DFT results

Q: What does r2SCAN+rVV10 give for the reaction Ru(PhEt)(Et-chd) → Ru(PhEt)* + Et-chd (Ru(PhEt)(Et-chd) = (1-ethyl-1,4-cyclohexadiene)(ethylbenzene)ruthenium) at a full inhibitor layer of acetic acid (bound by AcOH + OH* → C2H3O2* + H2O; 3.4 per nm²) on amorphous SiO2 with 4.1 OH per 100 Å² of surface (cell footprint 1.45 nm²) (remark: not checked against measurements; one patch of a glass that a learned potential made; the slab has a lower form)?
A: The reaction energy including product desorption, relative to the separated reactants is 2.22 eV.

Task: estimate the r2SCAN meta-GGA result for the hydrogen interstitial in α-Al2O3 [R-3c, rhombohedral].
Answer: d_min(H–O), q = +1 1.02 Å

Task: estimate the r2SCAN-D4//ωB97X-D3(BJ) result for the gas-phase dissociative electron attachment e⁻ + Hf(OiPr)4 → Hf(OiPr)3 + OiPr⁻ (remark: not checked against measurements).
Answer: thermodynamic threshold energy at 0 K 3.29 eV

Q: What does DFT-LDA give for an antiparallel bilayer of ZrSe2 in AbC CbA stacking (at -2% biaxial strain, sites lettered from the bottom, anions in capitals) (remark: not checked against measurements; rough, as the gap is nearly or fully closed)?
A: The E_tot − E_tot(AbC AcB stacking) is 57.72 meV per unit cell and the d_int (distance between the layers' facing atomic planes) is 3.397 Å.